Computed values

Q: What does DFT-r2SCAN give for tetragonal PdO (space group P42/mmc)?
A: The bulk elastic modulus is 180 GPa.

Q: What does DFT-r2SCAN give for CoNi2Se3 (space group P63/mcm)?
A: The bulk elastic modulus is 93 GPa.